CrB-type ThPt by PBEsol+SOC => dimensionless electron–phonon coupling (EPC) strength λ 0.35, partial λ of the lowest three phonon branches relative to λ$_{tot}$ 50 %, critical temperature for superconductivity 0.00 K, superconducting critical temperature T$_{c}$ (anisotropic calculation) 0.00 K, γ (with electron-phonon mass enhancement) 4.2 mJ/(K² mol of formula units), DOS at E$_{F}$ summed over both spin channels 0.66 per eV per atom; vs experiment: superconducting temperature 0.44 K (B_f)
La5Sb3Br (P63/mcm) by PBEsol+SOC => dimensionless electron–phonon coupling (EPC) strength λ 0.26, partial λ of the lowest three phonon branches relative to λ$_{tot}$ 6 %, critical temperature for superconductivity 0.00 K, superconducting critical temperature T$_{c}$ (anisotropic calculation) 0.00 K, γ (with electron-phonon mass enhancement) 15 mJ/(K² mol of formula units), DOS at E$_{F}$ summed over both spin channels 0.55 per eV per atom
ScTi$_{2}$N$_{3}$ (scandium titanium nitride) (Immm) by r2SCAN meta-GGA => dimensionless electron–phonon coupling (EPC) strength λ 0.55, partial λ of the lowest three phonon branches relative to λ$_{tot}$ 37 %, critical temperature for superconductivity 4.3 K, superconducting critical temperature T$_{c}$ (anisotropic calculation) 4.7 K, critical temperature T$_{c}$ estimated with McMillan's equation 4.9 K, T$_{c}$^AD 5.0 K
SrAu$_{2}$Si$_{2}$ (strontium gold silicide) (I4/mmm) by PBEsol+SOC => dimensionless electron–phonon coupling (EPC) strength λ 0.44, partial λ of the lowest three phonon branches relative to λ$_{tot}$ 35 %, critical temperature for superconductivity 0.41 K, superconducting critical temperature T$_{c}$ (anisotropic calculation) 0.50 K, critical temperature T$_{c}$ estimated with McMillan's equation 0.52 K, T$_{c}$^AD 0.53 K
intermetallic Ni$_{3}$Sn$_{4}$ (R$\bar{3}$m) by r2SCAN meta-GGA => dimensionless electron–phonon coupling (EPC) strength λ 0.24, partial λ of the lowest three phonon branches relative to λ$_{tot}$ 21 %, critical temperature for superconductivity 0.00 K, superconducting critical temperature T$_{c}$ (anisotropic calculation) 0.00 K, γ (with electron-phonon mass enhancement) 7.1 mJ/(K² mol of formula units), DOS at E$_{F}$ summed over both spin channels 0.35 per eV per atom